First-principles data

## Cs2SrCaCl6 [Fm-3m]
BEEF-vdW results
remark: doubtful
hole mass (harmonic mean over directions): 2.269 m_e

## Ba2Mg2P2O [P63/mmc]
r2SCAN results
hole mass (harmonic mean over directions): 0.648 m_e

## Sn2Sb2Te5 [P-3m1]
mBEEF results
hole mass (harmonic mean over directions): 0.121 m_e

## Mg3BeN2O [P4/mmm]
PBEsol results
remark: doubtful
hole mass (harmonic mean over directions): 1.197 m_e

## LiTiPdGa [F-43m]
SCAN results
hole mass (harmonic mean over directions): 0.931 m_e

## InAlBP3 [Cm]
PBEsol results
hole mass (harmonic mean over directions): 0.275 m_e
shear modulus (Hill average): 53.89 GPa
Young's modulus (Hill average): 135.9 GPa
Poisson's ratio (Hill average): 0.261
Vickers hardness (empirical estimate): 8.137 GPa

## CdZnGeS4 [I-4]
vdW-DF-cx results
hole mass (harmonic mean over directions): 0.402 m_e

## InPS3 [Cmc21]
rVV10 results
hole mass (harmonic mean over directions): 0.692 m_e

## K2AgOBr [P4/mmm]
GAM results
remark: doubtful
hole mass (harmonic mean over directions): 1.766 m_e

## In2Al2GaP4As [Imm2]
r²SCAN+D3(BJ) results
hole mass (harmonic mean over directions): 0.342 m_e
highest zone-centre vibration of the computed cell: 444.0 cm⁻¹

## Al4As2PSb [I-4]
MS1 results
hole mass (harmonic mean over directions): 0.296 m_e

## YSc2In2N5 [I4/mmm]
SOGGA11 results
hole mass (harmonic mean over directions): 0.376 m_e

## Si3Ge2Sn [Imm2]
r2SCAN results
hole mass (harmonic mean over directions): 0.142 m_e

## magnesite (magnesium carbonate), -0.75% (0001) biaxial strain
WC results
hole mass (harmonic mean over directions): 2.894 m_e
energy relative to the unstrained cell: 0.926 meV/atom
mean in-plane stress, positive in tension: -2.123 GPa

## Rb3PTe4 [I-43m]
PBEsol results
hole mass (harmonic mean over directions): 0.987 m_e
elastic constant C11: 22.39 GPa
elastic constant C12: 5.38 GPa
elastic constant C44: -2.57 GPa

## YSeCl [F-43m]
rSCAN results
remark: doubtful
hole mass (harmonic mean over directions): 0.705 m_e

## sodium hydrogen selenide (NaHSe) [Ama2]
PBEsol results
remark: doubtful
hole mass (harmonic mean over directions): 1.403 m_e

## GePbN2O [Cm]
PBEsol results
remark: doubtful
hole mass (harmonic mean over directions): 2.887 m_e

## LiAuO2 [C2/m]
PBEsol+D3(BJ) results
remark: doubtful
hole mass (harmonic mean over directions): 1.665 m_e

## Ca3GeF2 [Cmcm]
LDA results
hole mass (harmonic mean over directions): 0.336 m_e

## ScInAlN3 [P3m1]
PBEsol results
hole mass (harmonic mean over directions): 0.684 m_e
shear modulus (Hill average): 127.2 GPa
Young's modulus (Hill average): 318.3 GPa
elastic constant C11: 405.1 GPa
elastic constant C12: 134.3 GPa

## K3Lu3Se2S4 [C2/m]
r2SCAN results
hole mass (harmonic mean over directions): 0.502 m_e
highest zone-centre vibration of the computed cell: 267.4 cm⁻¹
energy of mixing from KLuSe2 and KLuS2 in the P-3m1 structure: 4.564 meV/atom

## Sr3TaVO8 [R3m]
HSE06 results
remark: doubtful
hole mass (harmonic mean over directions): 2.373 m_e

## MgCdHgS3 [Cm]
PBEsol results
hole mass (harmonic mean over directions): 0.339 m_e
shear modulus (Hill average): 16.99 GPa
Young's modulus (Hill average): 46.55 GPa
Poisson's ratio (Hill average): 0.370
longitudinal speed of sound in a polycrystal: 4.077 km/s